First-principles data

| Crystal | Space group | System | Theory | Remark | Result |
|---|---|---|---|---|---|
| monoclinic molybdenum tungsten oxide (Mo₃WO₁₂) | No. 8 | +2.4% biaxial strain parallel to (001), zero out-of-plane strain | vdW-DF | - | strain energy 12.28 meV atom⁻¹; ⟨σ_∥⟩ (tension positive) 5.118 GPa |
| monoclinic intermetallic WTi₄ | No. 12 | cell parameters taken from WMo₄ | PBEsol | without LO-TO splitting | highest optical phonon frequency at Γ 249 cm^-1 |
| orthorhombic GeN | No. 58 | - | r²SCAN | - | relative permittivity ε_r (electronic contribution, averaged over directions) 6.059; orientationally averaged refractive index in the long-wavelength limit 2.462 |
| tetragonal gallium aluminum nitride (GaAlN₂) | No. 123 | 3 GPa | PBEsol | - | volume per atom 8.8 Å³/atom |
| hexagonal V₄GaC₂P | No. 187 | - | PBEsol | - | elastic constant C33 350.2 GPa; elastic constant C44 184.4 GPa; isotropic Poisson ratio (VRH) 0.223; longitudinal wave velocity of the polycrystalline aggregate 8.099 km/s; v_t (polycrystal) 4.834 km/s; Debye characteristic temperature from elastic data 712.0 K |
| NaPSe2 | R3m | - | r²SCAN | - | electron band mass 0.17 m_e |
| TaWMo | Amm2 | - | r²SCAN | - | E_form -0.12 eV atom⁻¹ |
| orthorhombic FrCs₃Br₄Cl₄ | No. 38 | - | PET-MAD-S 1.6 (machine-learned potential) | - | E_form -1.64 eV atom⁻¹ |